Simulation summary

According to PBEsol, tetragonal CoIrAl2 in P4/mmm (1 + 1 superlattice) (remark: doubtful: the average over energy may be far from the value at the Fermi level itself, and can even change the other way) has a DOS within ~0.4 eV of E_F of 0.335 states/eV per atom.

According to PBEsol, Ag2SnAsSe2S2 in P1 (2 + 2 superlattice) has a DOS within ~0.4 eV of E_F of 0.360 states/eV per atom.